First-principles data

Q: What does rev-vdW-DF2 give for a ScAgGe(10-10) slab (space group P-62m, hexagonal) (15.7 Å thick film)?
A: The density of electronic states g(E) within roughly 0.2 eV on either side of the Fermi level is 0.406 states/eV per atom.

Task: estimate the PBE result for a (111) slab of lanthanum dihydride (approximately 10 Å thick, with Br on the outermost H sites).
Answer: density of electronic states g(E) within roughly 0.2 eV on either side of the Fermi level 0.275 states/eV per atom

Task: estimate the LDA result for a (001) slab of NiFe (thickness ≈ 9 Å, indexed as {110} in the underlying cubic cell).
Answer: density of electronic states g(E) within roughly 0.2 eV on either side of the Fermi level 1.156 states/eV per atom, spin polarization near the Fermi level -57.99 % and largest on-site spin moment 2.879 Bohr magnetons

Task: estimate the r2SCAN+D4 result for a LiIn(110) slab (space group Pm-3m, cubic) (4.7 Å thick film).
Answer: density of electronic states g(E) within roughly 0.2 eV on either side of the Fermi level 0.311 states/eV per atom

Task: estimate the r2SCAN result for a RuNiGe2(010) slab (space group Pmc21, orthorhombic) (6.2 Å thick film).
Answer: density of electronic states g(E) within roughly 0.2 eV on either side of the Fermi level 0.520 states/eV per atom

Task: estimate the PBE result for a (110) slab of WGeSi (approximately 9 Å thick, with C on the outermost Ge sites).
Answer: density of electronic states g(E) within roughly 0.2 eV on either side of the Fermi level 0.551 states/eV per atom

Q: What does r2SCAN give for the (10-10) surface of nickeline (nickel arsenide) (space group P63/mmc, hexagonal) (6.2 Å thick film)?
A: The density of electronic states g(E) within roughly 0.2 eV on either side of the Fermi level is 0.823 states/eV per atom.

Task: estimate the PW91 result for a Mn2SbBi(11-20) slab (space group P-6m2, hexagonal) (6.3 Å thick film).
Answer: density of electronic states g(E) within roughly 0.2 eV on either side of the Fermi level 0.492 states/eV per atom, spin polarization near the Fermi level -5.71 % and largest on-site spin moment 3.658 Bohr magnetons